{"compound": "heavily doped SiGe (F-43m) with 3.12% substitution of Si by Zn ([Zn] = 7.3×10²⁰ cm⁻³)", "system": "ordered-alloy model without spin-orbit coupling, periodic arrangement of neutral dopant atoms, undoped bulk r2SCAN cell dimensions", "method": "LAK on r²SCAN geometries", "remark": "not checked against measurements", "Ω_cell × rms hole–dopant matrix element Mkk′ for k and k′ 0.57 Å⁻¹ apart at 0.34 eV from the band edge [eV Å³]": 170}
{"compound": "InAlP2 (P-4m2) doped with zinc to 6.8×10²⁰ cm⁻³ (6.25% of the indium sites)", "system": "ordered-alloy model without spin-orbit coupling, periodic arrangement of neutral dopant atoms, undoped bulk r2SCAN cell dimensions", "method": "r2SCAN meta-GGA", "remark": "not checked against measurements", "Ω_cell × rms hole–dopant matrix element Mkk′ for k and k′ 0.55 Å⁻¹ apart at 0.19 eV from the band edge [eV Å³]": 40}
{"compound": "crystalline GaP (F-43m) containing 6.25 Zn_Ga impurities per hundred Ga sites (1.5×10²¹ cm⁻³)", "system": "neutral dopants arranged periodically, fixed undoped r2SCAN cell, without spin-orbit interaction", "method": "LAK on r²SCAN geometries", "remark": "not checked against measurements", "Ω_cell × rms hole–dopant matrix element Mkk′ for k and k′ 0.81 Å⁻¹ apart at 0.29 eV from the band edge [eV Å³]": 66}
{"compound": "P-4m2 phase of GaAlAs2 in which beryllium substitutes for 12.5% of the aluminum atoms (1.4×10²¹ dopants per cm³)", "system": "ordered-alloy model without spin-orbit coupling, periodic arrangement of neutral dopant atoms, undoped bulk r2SCAN cell dimensions", "method": "HSE06 on r²SCAN geometries", "remark": "not checked against measurements", "Ω_cell × rms hole–dopant matrix element Mkk′ for k and k′ 0.78 Å⁻¹ apart at 0.23 eV from the band edge [eV Å³]": 31}
{"compound": "γ-InSe (R3m) with Cd on 3.12% of the In sites (5.3×10²⁰ cm⁻³)", "system": "bulk layered crystal, periodic array of neutral dopants, site beside 3 Se and 1 In (in its layer's lower half, along z), at the undoped r2SCAN+rVV10 lattice, site symmetry 3m, no spin-orbit coupling", "method": "HSE06 on r²SCAN+rVV10 geometries", "remark": "not checked against measurements; another form is close in energy, and other methods may prefer it", "Ω_cell × rms hole–dopant matrix element Mkk′ for k and k′ 0.52 Å⁻¹ apart at 0.36 eV from the band edge [eV Å³]": 140}
{"compound": "GaAlAs2 (P-4m2) doped with silicon to 6.8×10²⁰ cm⁻³ (3.12% of the arsenic sites)", "system": "ordered-alloy model without spin-orbit coupling, periodic arrangement of neutral dopant atoms, undoped bulk r2SCAN cell dimensions", "method": "r2SCAN meta-GGA", "remark": "not checked against measurements", "Ω_cell × rms hole–dopant matrix element Mkk′ for k and k′ 0.55 Å⁻¹ apart at 0.21 eV from the band edge [eV Å³]": 11}
{"compound": "heavily doped InSb (F-43m) with 6.25% substitution of Sb by Si ([Si] = 9.0×10²⁰ cm⁻³)", "system": "neutral dopant repeated periodically, cell clamped at the dopant-free r2SCAN+rVV10 lattice, SO coupling ignored", "method": "TASK on r²SCAN geometries", "remark": "not checked against measurements", "Ω_cell × rms hole–dopant matrix element Mkk′ for k and k′ 0.68 Å⁻¹ apart at 0.27 eV from the band edge [eV Å³]": 37}
{"compound": "CdTe (F-43m) with As on 3.12% of the Te sites (4.5×10²⁰ cm⁻³)", "system": "periodic array of neutral dopants, at the undoped r2SCAN+rVV10 lattice, no spin-orbit coupling", "method": "LAK on r²SCAN geometries", "remark": "not checked against measurements", "Ω_cell × rms hole–dopant matrix element Mkk′ for k and k′ 0.48 Å⁻¹ apart at 0.18 eV from the band edge [eV Å³]": 76}
{"compound": "heavily doped CdTe (F-43m) with 6.25% substitution of Te by Sb ([Sb] = 9.0×10²⁰ cm⁻³)", "system": "neutral dopant repeated periodically, cell clamped at the dopant-free r2SCAN+rVV10 lattice, SO coupling ignored", "method": "LAK on r²SCAN geometries", "remark": "not checked against measurements", "Ω_cell × rms hole–dopant matrix element Mkk′ for k and k′ 0.68 Å⁻¹ apart at 0.19 eV from the band edge [eV Å³]": 180}
{"compound": "GaSb (F-43m) with Cd on 6.25% of the Ga sites (1.1×10²¹ cm⁻³)", "system": "periodic array of neutral dopants, at the undoped r2SCAN+rVV10 lattice, no spin-orbit coupling", "method": "TASK on r²SCAN geometries", "remark": "not checked against measurements", "Ω_cell × rms hole–dopant matrix element Mkk′ for k and k′ 0.73 Å⁻¹ apart at 0.32 eV from the band edge [eV Å³]": 110}
{"compound": "crystalline BAs (F-43m) containing 6.25 Mg_B impurities per hundred B sites (2.3×10²¹ cm⁻³)", "system": "neutral dopants arranged periodically, fixed undoped r2SCAN cell, without spin-orbit interaction", "method": "TASK on r²SCAN geometries", "remark": "not checked against measurements", "Ω_cell × rms hole–dopant matrix element Mkk′ for k and k′ 0.93 Å⁻¹ apart at 0.52 eV from the band edge [eV Å³]": 150}
{"compound": "heavily doped InSb (F-43m) with 6.25% substitution of Sb by Ge ([Ge] = 9.0×10²⁰ cm⁻³)", "system": "neutral dopant repeated periodically, cell clamped at the dopant-free r2SCAN+rVV10 lattice, SO coupling ignored", "method": "TASK on r²SCAN geometries", "remark": "not checked against measurements", "Ω_cell × rms hole–dopant matrix element Mkk′ for k and k′ 0.68 Å⁻¹ apart at 0.27 eV from the band edge [eV Å³]": 61}